Formula	System	Method	Remark	Isotropic ⁶⁷Zn hyperfine coupling [MHz]	Principal ⁶⁷Zn hyperfine value (smallest in size) [MHz]	Principal ⁶⁷Zn hyperfine value (middle in size) [MHz]	Principal ⁶⁷Zn hyperfine value (largest in size) [MHz]
low-density a-InGaZnO4 (ρ = 5.24 g/cm³)	Zn atom (neighbours O at 1.95, 1.95, 2.01 and 2.01 Å; nearest metal Zn at 2.96 Å; 4.18 Å from the defect) at interstitial H (charge 0; as H on metal; nearest metals Zn at 1.8 Å, Ga at 3.1 Å, Zn at 3.2 Å, In at 3.2 Å and In at 3.3 Å)	LAK on r²SCAN geometries	a learned potential made the glass; the isotropic part lacks core polarization; this form is never the stable one in HSE06	2.4	0.3	0.5	6.4
a-GaZnO (Ga:Zn = 1:2)	Zn atom (neighbours O at 1.95, 1.95, 1.97 and 2.02 Å; nearest metal Zn at 2.77 Å; 4.14 Å from the defect) at an O vacancy (charge +1; the missing O was bonded to 1 Ga and 2 Zn; nearest metals Ga at 1.7 Å, Zn at 1.9 Å, Zn at 2.3 Å, Ga at 3.0 Å and Ga at 3.5 Å)	HSE06 on r²SCAN geometries	not checked against measurements; a learned potential made the glass; the isotropic part lacks core polarization; this form is never the stable one in HSE06	3.3	2.8	3.4	3.6